Simulation summary

r2SCAN gives the (211) surface of LaCu3O4 [Pm-3n] a work function Φ of 4.62 eV.
r²SCAN+rVV10 gives the (310) surface plane of Bi4 Ti1 [P4/mcc] a work function Φ of 4.38 eV.
r2SCAN predicts that the (31-1) surface of Ta2Mo2C3 [C2/m] has a work function Φ of 3.89 eV.
r²SCAN+rVV10 predicts that the (211) surface of Pt8Te [I4/mmm] has a work function Φ of 5.16 eV.
r2SCAN gives the (011) surface of WRuB4 [Pmma] a work function Φ of 4.55 eV.
r2SCAN gives the (112) surface plane of Ru1 Si1 W1 [Pnma] a work function Φ of 4.72 eV.
r2SCAN predicts that the (0001) surface of K2F [P-3m1] has a work function Φ of 3.06 eV.
r2SCAN predicts that the (01-12) surface plane of α-Ta2C has a work function Φ of 3.71 eV.
r²SCAN+D4 predicts that the (0001) surface of Pt3Te2 [R-3m] has a work function Φ of 4.61 eV.
r2SCAN predicts that the (211) surface plane of ordered Mg0.25Cd0.75 [Pm-3m] has a work function Φ of 3.86 eV.
r2SCAN gives the (221) surface plane of Cd1 Li3 [Pm-3m] a work function Φ of 3.02 eV.
PBEsol gives the (2-1-11) surface of Hf3O [P-31m] a work function Φ of 3.75 eV.